DFT results

We ran LDA on YNiGe$_{2}$(100) surface (space group Cmcm) (4.0 Å slab) and found that its electronic DOS in a window of about ±0.2 eV centered on the Fermi energy is 0.774 states/eV per atom.